## pyrite-type SiN2, +2.4% biaxial strain in the (001) plane, other dimensions held
GFN1-xTB (tight binding) results
calculated E_gap: 6.79 eV

## LuCuSe2 (Pnma, No. 62)
TPSSh results
calculated E_gap: 1.99 eV

## AuSnAs (P3m1)
HSE12s results
calculated E_gap: 0.00 eV

## MoCr7 (I4/mmm, No. 139), +1% biaxial strain in the (001) plane
hybrid DFT (HSE06) results
calculated E_gap: 0.00 eV